At the PBEsol ΔSCF on r²SCAN+rVV10 geometries level, a surface Mo atom (bonded to 2 O and 10 Mo, and to F of the adsorbate; 1.1 Å below the adsorbate-free surface's top heavy atom; one of 3 alike) beside reacted SF6 (split into F3S (on O) and 3 × F (on Mo)) on Mo(110), with half a layer of O in threefold hollows (2×1) (coverage 0.89 per nm²) (remark: its lab check passed, but had no case like this; other products may be lower) shows a binding energy of the Mo 3d5/2 photoemission line (zero at the Fermi level, calibrated using one measured line) of 228.42 eV and an EB(Mo 3d5/2) − EB(substrate Mo 3d5/2) of 0.52 eV.